First-principles data

| Compound | Space group | Case | Method | Result |
|---|---|---|---|---|
| MgSe3 | P-1 | no spin | r2SCAN+rVV10 | theoretical density 4.57 g/cm^3; energy of cohesion 3.11 eV per atom |
| orthorhombic molybdenum cobalt silicide Mo3Co4Si5 | Pmm2, #25 | - | r2SCAN | theoretical density 7.70 g/cm^3; energy above the lowest-energy combination of other phases 199 meV atom⁻¹; energy of cohesion 5.17 eV per atom; D(EF) 0.45 per eV per atom |
| orthorhombic yttrium indium oxide YIn3O6 | Pcca, #54 | - | r2SCAN | theoretical density 6.48 g/cm^3; energy above the lowest-energy combination of other phases 23 meV atom⁻¹; energy of cohesion 5.17 eV per atom |
| Zr2VAl3 | P63/mmc | - | r2SCAN | theoretical density 4.86 g/cm^3; energy of cohesion 4.98 eV per atom; D(EF) 0.209 per eV per atom |
| hexagonal LaAuSn intermetallic | P6_3mc, #186 | - | r2SCAN | theoretical density 9.53 g/cm^3; energy above the lowest-energy combination of other phases -80 meV atom⁻¹; energy of cohesion 4.49 eV per atom; D(EF) 0.11 per eV per atom |
| tetragonal potassium vanadium telluride KV2Te2 | I4/mmm, #139 | - | r2SCAN+rVV10 | theoretical density 5.16 g/cm^3; energy above the lowest-energy combination of other phases 133 meV atom⁻¹; energy of cohesion 3.75 eV per atom; D(EF) 0.30 per eV per atom |
| hexagonal FeSi3P5 | P6_3/mmc, #194 | - | r2SCAN+rVV10 | theoretical density 3.28 g/cm^3; energy above the lowest-energy combination of other phases 176 meV atom⁻¹; energy of cohesion 4.23 eV per atom; D(EF) 0.36 per eV per atom |
| Sr7Cu4Tc6O21 | P2/c | - | r2SCAN+U | theoretical density 6.15 g/cm^3; energy above the lowest-energy combination of other phases 22 meV atom⁻¹ |
| triclinic nickel germanide NiGe4 | P-1, #2 | - | r2SCAN | theoretical density 6.12 g/cm^3; energy above the lowest-energy combination of other phases 56 meV atom⁻¹; energy of cohesion 4.08 eV per atom; D(EF) 0.15 per eV per atom |
| rhombohedral barium hafnium iridium oxide Ba4HfIr2O12 | R-3m, #166 | - | r2SCAN | theoretical density 8.07 g/cm^3; energy above the lowest-energy combination of other phases -12 meV atom⁻¹; energy of cohesion 5.69 eV per atom |
| tetragonal barium bismuth tin oxide Ba3BiSnO4 | I4/mmm, #139 | - | r2SCAN | theoretical density 5.64 g/cm^3; energy above the lowest-energy combination of other phases 263 meV atom⁻¹; energy of cohesion 4.58 eV per atom |
| triclinic dysprosium nickel platinum oxide DyNiPtO4 | P-1, #2 | - | r2SCAN+U | theoretical density 10.06 g/cm^3 |
| triclinic zinc molybdenum oxide ZnMo2O6 | P1, #1 | - | r2SCAN | theoretical density 5.43 g/cm^3; energy above the lowest-energy combination of other phases 94 meV atom⁻¹; energy of cohesion 5.24 eV per atom |
| RbN | P-1 | - | r2SCAN | theoretical density 2.18 g/cm^3; energy of cohesion 2.91 eV per atom; D(EF) 0.49 per eV per atom |
| cubic lanthanum rhodium selenide LaRhSe | P2_13, #198 | - | r2SCAN+rVV10 | theoretical density 7.82 g/cm^3; energy above the lowest-energy combination of other phases 315 meV atom⁻¹; energy of cohesion 5.49 eV per atom |
| TaNb2Se5 | Cmcm | - | r2SCAN+rVV10 | theoretical density 7.45 g/cm^3; energy above the lowest-energy combination of other phases -3 meV atom⁻¹; energy of cohesion 5.44 eV per atom; D(EF) 0.40 per eV per atom |